Simulation summary

amorphous Si3N4 with surface densities of 4.3 NH2 and 4.3 NH per nm², reaction [C2H3O2]* + Mo(PhEt)2 → [C2H3O2]Mo(PhEt)* + PhEt (Mo(PhEt)2 = bis(ethylbenzene)molybdenum) at a full inhibitor layer of acetic acid (bound by AcOH + NH2* → C2H3O2* + NH3; 4.3 per nm²), 1.16 nm² supercell / optB88-vdW//r²SCAN+rVV10 (remark: not checked against measurements; crowded by its periodic images; from a constrained structure, not a true saddle; its edge-sharing tetrahedra may be unusually reactive; one patch of a glass that a learned potential made; the slab has a lower form; the top may be a constrained point on the way into the layer) / ETS − EIS, with the adsorbed state as initial state (IS) 2.34 eV